Benchmark for Fe3PdN (Pm-3m)

Lattice constant a: calculated: GGA-PBE 3.858 Å; GGA-PBEsol 3.799 Å; r²SCAN 3.848 Å | measured: 3.866 Å (perovskite-like, M on 1a corner site)